Within GAM, half-Heusler HfRhAs (F-43m) is found to have a V/N of 18.7 Å^3/atom. Within GGA-PBEsol, RhPt<sub>5</sub>Pd<sub>4</sub>(101) surface (P4/mmm) (thickness t = 10.9 Å) is found to have a computed band-gap energy of 0.00 eV. Within r²SCAN, Mg<sub>4</sub>Rh<sub>2</sub>SnGe (P-6m2) is found to have a lattice parameter a of 4.403 Å, a lattice parameter c of 8.726 Å, a calculated density of 5.603 g/cm^3, an average nearest-neighbour interatomic distance of 2.705 Å and a closest atom–atom distance of 2.542 Å. Within r²SCAN, a neutral Pd-on-Bi antisite defect (Pd<sub>Bi</sub>) in Pd<sub>6</sub>CuBi (P4/mmm) (supercell size: 32 atoms) is found to have a N(E) within ~0.4 eV of E<sub>F</sub> of 0.923 states/eV per atom.